Simulation summary

Within the study of adsorption in HSE06 (starting from r²SCAN's structures), the (0001) surface of SrCa3GeSi in R-3m is found to have an adsorption energy of O by HSE06 of -0.53 eV, an adsorption energy of S by HSE06 of -1.96 eV and an adsorption energy of O less that of S by HSE06 of 1.43 eV.
Within the study of adsorption in HSE06 (starting from r²SCAN's structures), the (111) surface of L12 YPd3 in Pm-3m is found to have an adsorption energy of O by HSE06 of 0.74 eV.
Within the study of adsorption in HSE06 (starting from r²SCAN's structures), the YAu3 (130) surface in Cmcm, #63 is found to have an adsorption energy of O by HSE06 of -1.24 eV.
Within the study of adsorption in HSE06 (starting from r²SCAN+rVV10's structures), the (010) surface of Ga2AlAs3 in Pmn21 is found to have an adsorption energy of O by HSE06 of 1.28 eV, an adsorption energy of S by HSE06 of 0.07 eV and an adsorption energy of O less that of S by HSE06 of 1.21 eV.
Within the study of adsorption in HSE06 (starting from r²SCAN's structures), the Sc2GaTe (010) surface in Cmcm, #63 is found to have an adsorption energy of O by HSE06 of 0.34 eV.
the ordered ZnSn0.5Si0.5N2 (010) surface in Pmn21, #31 was studied in the study of adsorption in HSE06 (starting from r²SCAN+rVV10's structures), where its adsorption energy of O by HSE06 equals 2.70 eV, its adsorption energy of S by HSE06 equals 0.29 eV and its adsorption energy of O less that of S by HSE06 equals 2.41 eV.
Within the study of adsorption in HSE06 (starting from r²SCAN's structures), the wadeite-type Rb2TiSi3O9 (10-10) surface (slab: large) is found to have an adsorption energy of O by HSE06 of 3.83 eV, an adsorption energy of H2O by HSE06 of -0.69 eV and an adsorption energy of O less that of H2O by HSE06 of 4.52 eV.
Within the study of adsorption in HSE06 (starting from r²SCAN+rVV10's structures), the TlInP2 (110) surface in I-42d, #122 is found to have an adsorption energy of O by HSE06 of 0.80 eV, an adsorption energy of S by HSE06 of -0.12 eV and an adsorption energy of O less that of S by HSE06 of 0.92 eV.